We ran LDA on a (110)-oriented surface of tetragonal ordered Zr0.5Hf0.5N (P4/mmm, #123) (6.8 Å film) and found that its electron work function is 2.46 eV.
We ran PBEsol on the (110) surface of K (Im-3m) (14.9 Å film) and found that its electron work function is 2.40 eV. As measured, the (110) surface of K (Im-3m) has a work function of 2.39 eV (single crystal, (110) face).
We ran LDA on a (100)-oriented surface of tetragonal RuCuAl4 (I422, #97) (12.0 Å film) and found that its electron work function is 4.33 eV.
We ran PBE on a (11-20)-oriented surface of trigonal Nb2CN (P3m1, #156) (9.8 Å film) and found that its electron work function is 3.85 eV.
When the point defect Cl_Se in a sheet of ordered W0.5Mo0.5SSe (under +2.25% of biaxial strain in its plane, 12.5% Cl) is calculated with PBEsol (remark: doubtful), the electron work function is 4.11 eV.
When a (0001)-oriented surface of D019 WIr3 (P63/mmc, #194) (4.4 Å film) is calculated with r²SCAN, the electron work function is 5.26 eV.
We ran PBEsol on a (0001)-oriented surface of α-titanium (P63/mmc, #194) (13.7 Å film) and found that its electron work function is 4.51 eV. As measured, the (0001) surface of Ti (P63/mmc) has a work function of 4.45 eV (hcp, (0001) face).
When a (001)-oriented surface of tetragonal Ta4N5 (I4/m, #87) (6.4 Å film) is calculated with PBEsol, the electron work function is 2.87 eV.
When the (010) surface of Y2Re2AlSb (Amm2) (8.4 Å film) is calculated with PBE, the electron work function is 4.05 eV.
We ran WC on a slab model of the (0001) surface of nickel (about 8 Å thick) and found that its electron work function is 5.20 eV.
When an ultrathin sheet of hexagonal PbCdTe2 (P63mc, #186) (2 layers) is calculated with LDA (remark: doubtful), the electron work function is 3.10 eV.
When the point defect Zn_Sb in a sheet of BiSbSeTe2 (14.3% Zn) is calculated with PBE (remark: doubtful), the electron work function is 5.29 eV.